| crystal | system | functional | remark | O 1s binding energy shift in the initial-state approximation, relative to the O mean in the pristine film [eV] | initial-state chemical shift of the O 1s XPS binding energy from the same atom's defect-free value [eV] |
|---|---|---|---|---|---|
| low-density a-InGaZnO4 (ρ = 5.24 g/cm³) | O atom (bonded to 1 In, 1 Ga and 1 Zn; 2.32 Å from the defect) at interstitial H (charge +1; as a hydroxyl; nearest metals Zn at 2.5 Å, Zn at 2.6 Å, Ga at 3.3 Å, Zn at 3.4 Å and In at 3.4 Å) | r2SCAN | not checked against measurements; a learned potential made the glass; includes a lasting rearrangement of the glass; without the cell's charged background, about 0.2 eV higher per unit of positive charge; with the core hole its sign may differ | -0.16 | 0.11 |
| amorphous InGaZnO_x (In/Ga/Zn molar ratio 2/3/1) | O atom (bonded to 2 In and 1 Ga; 2.88 Å from the defect) at an O vacancy holding two H (charge 0; as two H on metals; the missing O was bonded to 1 In and 2 Ga; nearest metals Ga at 2.0 Å, In at 2.1 Å, Ga at 2.5 Å, In at 3.0 Å and Ga at 3.4 Å) | r2SCAN | not checked against measurements; a learned potential made the glass; with the core hole its sign may differ | -0.21 | -0.22 |